Compound & Space group & Case & Theory & Remark & Result \\
\hline
RbTiPBr$_2$ & #187 & - & PBEsol & - & density of states within about 0.4 eV of the Fermi energy 0.303 states/eV per atom \\
CaCu5-type lanthanum pentanickel & - & - & PBE & - & density of states within about 0.4 eV of the Fermi energy 1.100 states/eV per atom; spin polarization near the Fermi level -21.27 %; maximum local spin moment 0.256 μ_B \\
Li$_5$Al$_4$ & #12 & substitutional Zn impurity at the Al site (ZnAl) (next to 3 Al and 11 Li), 1/32 substitution & r2SCAN+rVV10 & - & density of states within about 0.4 eV of the Fermi energy 0.152 states/eV per atom \\
Ga$_4$N$_3$P & #156 & substitutional Ge impurity at the P site (GeP), 1/4 substitution & PBEsol & doubtful & density of states within about 0.4 eV of the Fermi energy 0.081 states/eV per atom \\
Sc$_3$NTe$_3$ & #189 & substitutional S impurity at the N site (SN), 1/4 substitution & PBE & - & density of states within about 0.4 eV of the Fermi energy 0.255 states/eV per atom \\
SnCdTe$_2$ & #166 & neutral vacant Te site (VTe), periodic cell with 28 atoms & optB88-vdW & doubtful & density of states within about 0.4 eV of the Fermi energy 0.265 states/eV per atom \\
Si$_4$C$_3$Ge & #38 & - & r2SCAN+D3(BJ)-ATM & - & density of states within about 0.4 eV of the Fermi energy 0.098 states/eV per atom \\
MgNiH2 & P4/mmm & Mn substituting for Mg, under +1% of biaxial strain in the (001) plane (on the ordered crystal's own axes), 1 in 8 & PBEsol & - & density of states within about 0.4 eV of the Fermi energy 0.186 states/eV per atom; spin polarization near the Fermi level -12.56 %; maximum local spin moment 3.393 μ_B \\